Calculated properties

[r²SCAN+rVV10] Pb₂LuNbO₆ (R3): magnetic moment = 0.0 μB per atom
[DFT-r2SCAN] NaCr₂O₄ (Fd-3m): magnetic moment = 0.7 μB per atom
[DFT-r2SCAN] Ba₃BiCrO₃ (P6₃/m): magnetic moment = 0.0 μB per atom
[DFT-PBE] KCuSe (Pnma): magnetic moment = 0.0 μB per atom